First-principles data

Q: What does r²SCAN+rVV10 give for CrTaSe5 (P21/m)?
A: The atomic volume is 21.6 A^3/atom.